| formula | system | theory | remark | E_vac − E_CBM [eV] |
|---|---|---|---|---|
| WSSe | sheet | LDA | doubtful | 4.20 |
| Sb2S3 | ultrathin sheet | PBEsol | - | 4.25 |
| PbMnCl2I2 | ultrathin sheet, under an in-plane biaxial strain of +2.4% | HSE03 | - | 3.26 |
| Ga2TeSe | ultrathin sheet | revPBE | doubtful | 4.21 |
| TeI | sheet | PBEsol | - | 4.61 |
| BiSbS3 | ultrathin sheet, fixed BiSbSe3 cell | WC | doubtful | 5.71 |
| MgGe2O3 | ultrathin sheet | LDA | - | 2.46 |
| GeSc2Te4 | ultrathin sheet, +2.4% uniaxial strain along the shortest lattice vector, other dimensions fixed | WC | - | 4.58 |
| GeSe | ultrathin sheet, under an in-plane biaxial strain of -1.5% | PBEsol | - | 3.43 |
| NaGaI4 | ultrathin sheet | PBE | - | 5.10 |
| In2GaSb3Te9 | sheet | HSE06@PBE | doubtful: the step to a band edge, which was taken from another method's bands, may not hold here | 4.50 |
| BiAsSeTe2 | ultrathin sheet | PBE | - | 4.47 |
| Ba2SnGeTe4 | ultrathin sheet | PBE | doubtful | 3.08 |
| WMoS4 | sheet | r2SCAN+SOC | - | 4.26 |
| Bi2Te2Se | ultrathin sheet | LDA | - | 4.74 |
| CuAlI4 | sheet, +1% biaxial strain in its plane | PW91 | - | 4.30 |
| ZrSeTe | ultrathin sheet | HSE06 | - | 5.20 |
| WMoO6 | sheet, -2% biaxial strain in its plane | HSE06 | doubtful | 7.56 |
| Ca2SnSe6O | ultrathin sheet | PBEsol+D3(BJ) | doubtful | 4.49 |
| Pb4S2SeTe | ultrathin sheet | SCAN | doubtful | 3.00 |
| La2GeBr2 | ultrathin sheet, under an in-plane biaxial strain of +2.4% | TPSS | - | 4.14 |
| InGaS2 | sheet, +3% uniaxial strain in its plane, at right angles to a shortest lattice vector | PBE0@PBE | doubtful | 3.72 |
| Bi3SbSe6 | ultrathin sheet, uniaxial strain εyy = +2%, y in-plane and ⊥ shortest lattice vector | PBEsol | - | 5.21 |
| GeBi2Te4 | ultrathin sheet | r²SCAN | doubtful | 4.62 |